DFT results

In3PAsSb, (100) film, about 9 Å thick ({100} on the underlying tetragonal axes) / HSE06@PBE / VBM depth below vacuum 5.00 eV
ordered InP0.4Sb0.6 [No. 44], (1 0 0) surface, 4.4 Å thin film / DFT-PBEsol / VBM depth below vacuum 5.01 eV
Ba3Cd2As4 [No. 12], (0 1 0) surface, 9.3 Å thin film / DFT-PBE / VBM depth below vacuum 3.11 eV
BiSb3Se3Te3, V_Se^0 center (next to 1 Bi and 5 Sb) in a sheet, supercell of 20 atoms / PBEsol+D3(BJ) (remark: doubtful) / VBM depth below vacuum 4.37 eV
ordered InP0.5Sb0.5 [No. 156], (11-20) surface, 8.9 Å thin film / PBE+D3 / VBM depth below vacuum 4.91 eV
ordered Ga0.25In0.75As [No. 160], (11-20) surface, 4.3 Å thin film / HSE06+D3(BJ)-ATM / VBM depth below vacuum 5.56 eV
Al6P2As3Sb [Cm], (010) surface, 12.1 Å film / SCAN / VBM depth below vacuum 5.47 eV
polar orthorhombic ZrO2, (1 0 0) surface, 7.9 Å thin film / DFT (LDA) / VBM depth below vacuum 7.73 eV
α-HgI2, 2D form, layer count 3 / PBE+D3(BJ) / VBM depth below vacuum 5.95 eV
wurtzite CdS [P63mc], (11-20) surface, 6.3 Å film / DFT (LDA) / VBM depth below vacuum 6.29 eV [experiment: CdS (P63mc): ionisation energy = 7.21 eV]
ordered SnS0.5Se1.5 [No. 7], 2D form, layer count 2 / HSE06@PBE (remark: doubtful) / VBM depth below vacuum 6.46 eV
beta-NaFeO2-type ZnGeN2, (1 0 0) surface, 13.6 Å thin film / HSE06@PBE / VBM depth below vacuum 6.44 eV
wurtzite MgTe [No. 186], (10-10) surface, 4.0 Å thin film / DFT-r2SCAN / VBM depth below vacuum 6.08 eV
VGe2Sb [No. 160], (11-20) surface, 3.6 Å thin film / DFT (LDA) / VBM depth below vacuum 4.87 eV
wurtzite InN [P63mc], (10-10) surface, 15.5 Å film / DFT-HSE06 / VBM depth below vacuum 5.63 eV
Ga2AlP3 [No. 44], (1 0 0) surface, 3.9 Å thin film / HSE06@PBE / VBM depth below vacuum 6.22 eV